amorphous 57.8SiO2-20.5Al2O3-21.7CaO (mol%) / r²SCAN (remark: a learned potential made the glass) / low-frequency dielectric constant 6.54
amorphous Sb21Ge16Se40S23 / r2SCAN with HSE06's shift (remark: a learned potential made the glass) / refractive index at a wavelength of 1550 nm 2.658
a-Hf0.55Al0.23Si0.22O1.191N0.463 / r²SCAN (remark: a learned potential made the glass) / low-frequency dielectric constant 14.9
a-Ge15Te55S30 / r2SCAN with HSE06's shift (remark: a learned potential made the glass) / refractive index at a wavelength of 1550 nm 3.736
amorphous 35.7Y2O3-23Nb2O5-41.3ZrO2 (mol%) / r2SCAN with HSE06's shift (remark: a learned potential made the glass) / theoretical Tauc optical gap 4.54 eV / refractive index at a wavelength of 633 nm 2.122
amorphous 67HfO2-23.1TiO2-9.9La2O3 (mol%) / r2SCAN with HSE06's shift (remark: a learned potential made the glass) / theoretical Tauc optical gap 4.60 eV / refractive index at a wavelength of 633 nm 2.125
amorphous 71Al2O3-29B2O3 (mol%) / r2SCAN with HSE06's shift (remark: a learned potential made the glass) / theoretical Tauc optical gap 6.20 eV / refractive index at a wavelength of 633 nm 1.632
amorphous 78In2O3·16.5SnO2·5.5Ga2O3 / r2SCAN+rVV10 (remark: a learned potential made the glass) / ρ 6.774 g/cm³ / elastic modulus (E) 109 GPa / average coordination number of the cations 5.65 / average bond length d_avg 2.140 Å / energy of formation -1.79 eV atom⁻¹